Calculated properties

With DFT (r2SCAN), we obtain for monoclinic Hf₆ZrTiC₂N₆ (space group Pm, no. 6) a density of states within about 0.4 eV of the Fermi level of 0.297 states/eV per atom.
Calculations on orthorhombic cesium barium iodide CsBaI₃ (space group Pnma, no. 62) with DFT-PBEsol (remark: doubtful: a label or description may not fit the structure that was computed) yield an energy of formation of -1.92 eV per atom.
Calculations on the (010) surface of orthorhombic lithium silver chloride Li₂AgCl₃ (space group Immm, no. 71) (7.9 Å thick film) with DFT-PBEsol yield a surface energy of 0.18 J/m².
With DFT (LDA), we obtain for aluminum replacing silicon (Al(Si)) (site 2 of 4) in monoclinic zirconium titanium silicide Zr₃TiSi₄ (space group Pm, no. 6) (substituted fraction x = 1/16) a density of states within about 0.4 eV of the Fermi level of 0.372 states/eV per atom.
With PBE+rVV10L, we obtain for a sheet of SnSSe (space group Cm) (1 layer) (remark: doubtful) an electron affinity of 5.27 eV.
With MACE-MPA-0 (machine-learned potential), we obtain for a neutral missing aluminum atom (v(Al)) in rhombohedral scandium gallium aluminum oxide ScGa₂AlO₆ (space group R3, no. 146) (40 atoms per supercell, pure elements as reference) a defect formation energy of 11.43 eV.
With DFT-PBE, we obtain for trigonal Ga₂CS (space group P3m1, no. 156) (at a (0001) biaxial strain of +2%, indices referred to the ordered structure's axes) a lattice constant a of 3.607 Å and a lattice constant c of 6.189 Å.
Calculations on zirconium replacing titanium (Zr(Ti)) in monoclinic titanium tantalum silicide TiTaSi₄ (space group C2, no. 5) (substituted fraction x = 1/5) with DFT-PBEsol yield a density of states within about 0.4 eV of the Fermi level of 0.419 states/eV per atom.
Calculations on hexagonal La-Ni-Al-Ga compound La₂Ni₈AlGa (space group P6̄m2, no. 187) with DFT-PBEsol yield a bulk modulus of 141 GPa.
Calculations on Al4PAs3 (space group Pm) with DFT (r2SCAN) yield a hole mass (harmonic mean over directions) of 0.350 m_e, a shear modulus (Hill average) of 45.39 GPa, a Young's modulus (Hill average) of 114.4 GPa, a highest zone-centre vibration of the computed cell of 411.3 cm⁻¹, a Poisson's ratio (Hill average) of 0.260 and a Vickers hardness (empirical estimate) of 6.854 GPa.
With SCAN, we obtain for orthorhombic cobalt nickel aluminum silicide CoNi₄AlSi₄ (space group Cmmm, no. 65) a density of states within about 0.4 eV of the Fermi level of 0.343 states/eV per atom.
Calculations on O substituting for P (site 1 of 3) in GaAl5P3As3 (space group P3m1) (1 in 9) with DFT (r2SCAN) yield a lattice constant a of 3.914 Å, a lattice constant c of 19.06 Å, a mean distance from the doped site to its 4 nearest neighbours of 2.244 Å and a change in volume per atom of -2.040 %.
With DFT-PBEsol, we obtain for a 2D sheet of trigonal PtSeTe (space group P3m1, no. 156) (3-layer-thick film) (remark: doubtful) a work function of 5.24 eV.
Calculations on the (010) surface of orthorhombic indium gallium arsenide In₂GaAs₃ (space group Imm2, no. 44) (12.6 Å thick film) with hybrid DFT (HSE06) yield a computed band gap of 1.23 eV.
With PBE+D3(BJ), we obtain for Ge substituting for In in InOBr (space group Pmmn) (1 in 8) a lattice constant a of 3.648 Å, a lattice constant b of 4.039 Å, a lattice constant c of 8.742 Å, a mean distance from the doped site to its 4 nearest neighbours of 2.023 Å and a change in volume per atom of -0.756 %.
Calculations on Pb2OFCl (space group Cmme) with SevenNet-l3i5 (machine-learned potential) yield an energy of formation of -1.61 eV per atom.